With r2SCAN+rVV10 with HSE06 band edges, we obtain for a film of TiAl(101) on K-ended cubic perovskite-structured KMgF$_{3}$(001) (remark: the interface didn't stay intact) an electron injection barrier of 3.00 eV.